Simulation summary

Ba2BiBr (space group R-3m), -3% biaxial strain in the (0001) plane / WC / calculated band-gap energy 0.52 eV
AlF6Rb3 (space group I4/m) / PBEsol / static relative permittivity 7.7
Ag2CdHfSSe3 (space group Amm2) / PBEsol / E_form -0.51 eV per atom
Al2As2Sr (space group R-3m) / WC / V/N 24.5 A^3/atom
LaMoO4 (space group I4_1/amd) / r2SCAN / largest single-site spin moment (m_max) 0.738 Bohr magnetons
Co4PdPt3 (space group P4mm) / HSE06 / magnetization M 1.22 μ_B/atom
ordered Mg0.5Cd0.5S (space group P3m1) / PBEsol / E_form -1.02 eV per atom
Co2Cr (space group Cmcm) / PET-OMat-S (machine-learned potential) / B0 215 GPa